| Formula | Space group | Theory | Mean atomic volume [Å^3/atom] |
|---|---|---|---|
| Ca$_{2}$CuIn | I4/mcm | r2SCAN | 26.7 |
| Ba$_{2}$La$_{4}$Al$_{3}$Ti$_{2}$WO$_{18}$ | P$\bar{3}$ | HSE06 | 11.8 |
| LuCr$_{4}$Si$_{2}$ | Pnnm | r2SCAN | 15.0 |
| Rh$_{4}$O$_{3}$ | P$\bar{4}$m2 | r2SCAN | 11.6 |